| Crystal | Symmetry | Theory | Formation energy per atom [eV/atom] | expt. |
|---|---|---|---|---|
| KRuWO6 | Ima2 | r2SCAN+U | -1.84 | - |
| Li5BiS4 | R-3m | r2SCAN+rVV10 | -1.21 | - |
| LiLaH3 | Pm-3m | DFT-PBE | -0.44 | - |
| Ba3Al4 | I4/mmm | DFT-r2SCAN | -0.22 | - |
| Al(CN2)(NH2) | I212121 | DFT-PBE | -0.48 | - |
| Mn3OsO6 | P1 | r2SCAN+U | -1.76 | - |
| cubic perovskite BaNbO3 | Pm-3m | DFT-PBE | -2.84 | - |
| PoTe | Fm-3m | r2SCAN+rVV10 | 0.02 | - |
| Eu(PF6)Br | R3m | r2SCAN+rVV10 | -2.99 | - |
| SrBiO2Br | Cmcm | r2SCAN+rVV10 | -2.19 | - |
| ilmenite-type ZnTiO3 | R-3 | r2SCAN+U | -2.67 | formation enthalpy = -309.1 kcal/mol (298 K) |
| La2CrO5 | Pnma | r2SCAN+U | -3.21 | - |